Computed values

Q: What does r²SCAN with HSE06 band edges give for a Ca-site vacancy in ordered Sr0.5Ca0.5F2 [#166] (remark: further charges may be stable)?
A: The (-/2-) defect level above the top of the valence band is 3.54 eV and the (-/2-) defect level below the bottom of the conduction band is 5.50 eV.

Task: estimate the DD-RSH-CAM result for Si on P's site in ZnP4 [P41212] (site 8b at 0.07 0.68 0.8).
Answer: (0/-) defect level above the top of the valence band 0.01 eV and (0/-) defect level below the bottom of the conduction band 1.49 eV

Q: What does HSE06 give for antisite Sr on the Mg sublattice in Mg1 Mo1 O6 Sr2 [#87]?
A: The (+/0) defect level above the top of the valence band is 0.84 eV and the (+/0) defect level below the bottom of the conduction band is 2.71 eV.

Task: estimate the HSE06 result for Fe on Al's site in CdAlAsSe [R3m].
Answer: (0/-) defect level above the top of the valence band 0.89 eV and (0/-) defect level below the bottom of the conduction band 1.11 eV

Q: What does r2SCAN give for a S atom occupying an O lattice site in quartz-type GeO2?
A: The (+/0) defect level above the top of the valence band is 0.80 eV.

Q: What does PBE0 give for a vacancy–Ti defect pair (V_Hf–Ti_Hf) in ferroelectric orthorhombic HfO2 (remark: the host may rearrange around Ti_Hf–v_Hf(0); the host may rearrange around Ti_Hf–v_Hf(-1); Ti_Hf–v_Hf can rearrange into a lower defect)?
A: The (0/-) defect level above the top of the valence band is 2.03 eV.

Task: estimate the r²SCAN+rVV10 with HSE06 band edges result for a Sr interstitial in Mg1 Sb2 Sr2 [#36].
Answer: (2+/+) defect level above the top of the valence band 1.28 eV, (2+/+) defect level below the bottom of the conduction band 0.08 eV, (+/0) defect level above the top of the valence band 1.34 eV and (+/0) defect level below the bottom of the conduction band 0.02 eV

Task: estimate the HSE06 result for a vacancy–Zn defect pair (V_O–Zn_Al) in sapphire (Al2O3).
Answer: (2+/+) defect level above the top of the valence band 0.24 eV, (2+/+) defect level below the bottom of the conduction band 7.87 eV, (+/0) defect level above the top of the valence band 3.80 eV, (+/0) defect level below the bottom of the conduction band 4.31 eV, (0/-) defect level above the top of the valence band 3.97 eV and (0/-) defect level below the bottom of the conduction band 4.13 eV

Task: estimate the DD-RSH-CAM result for an O-site vacancy in B2 Cs1 O6 Ta1 [#31] (Wyckoff position 2a (0, 0.04, 0.38)) (remark: further charges may be stable).
Answer: (2+/+) defect level above the top of the valence band 5.60 eV and (2+/+) defect level below the bottom of the conduction band 1.42 eV

Q: What does r²SCAN with HSE06 band edges give for H at an interstitial site in Ca3 N2 [#167]?
A: The (+/-) defect level above the top of the valence band is 1.58 eV and the (+/-) defect level below the bottom of the conduction band is 0.14 eV.

Task: estimate the HSE06 result for a S-site vacancy in ordered MgSe0.5S0.5 [#156].
Answer: (2+/0) defect level above the top of the valence band 2.16 eV and (2+/0) defect level below the bottom of the conduction band 1.69 eV

Task: estimate the HSE06 result for a Si atom occupying a Ga lattice site in wurtz-stannite AgCd2GaS4 (remark: further charges may be stable).
Answer: (+/0) defect level above the top of the valence band 2.19 eV and (+/0) defect level below the bottom of the conduction band 0.03 eV